Calculated properties

Y$_{4}$MnN$_{5}$ (#129)
functional: DFT-r2SCAN
D$_{calc}$: 5.55 g cm⁻³
crystal binding energy relative to isolated atoms: 5.95 eV/atom

Mo$_{3}$InN$_{5}$ (Cmcm, no. 63)
functional: DFT-r2SCAN
D$_{calc}$: 8.21 g cm⁻³
decomposition energy (negative if stable): 287 meV/atom
crystal binding energy relative to isolated atoms: 4.98 eV/atom
DOS(E$_{F}$): 0.42 per eV per atom

AlGaCo$_{4}$U$_{4}$ (P2/m, no. 10)
functional: DFT-r2SCAN
formation energy: -0.3 eV/atom

ReInS$_{3}$ (P$\bar{1}$, no. 2)
functional: r2SCAN+rVV10
V/N: 22 Å³/atom

Pt$_{8}$CrO$_{32}$S$_{7}$(104) slab (P$\bar{4}$, no. 81), no spin
functional: DFT-r2SCAN
remark: may be polar
surface formation energy: 0.7 J m-2

V$_{5}$Sr$_{2}$O$_{9}$ (P4/mmm, no. 123)
functional: DFT-r2SCAN
remark: the magnetic order is undecided
magnetic moment per atom: 0.0 μB per atom

MAB phase manganese aluminum boride, double counting: fixed, kelvin: 600
functional: PBEsol+DMFT at 600 K with a fixed double counting
percentage of magnetic-ion-derived states at the poorer edge of the DMFT gap E$_{g}$, reported as 0 if E$_{g}$ is zero or set by a wide band: 0.00 %

KTiCd$_{5}$ (#2)
functional: DFT-r2SCAN
V/N: 27 Å³/atom